DFT results

A (001) surface slab of zirconium disulfide (thickness t ≈ 13 Å) was studied in hybrid DFT (HSE06), where its calculated band-gap energy equals 1.2 eV.
A (110) surface slab of Co2AlSi (thickness ≈ 8 Å, indices referred to the ordered cell, In substituted for the outermost Al) was studied in HISS, where its calculated band-gap energy equals 0.0 eV.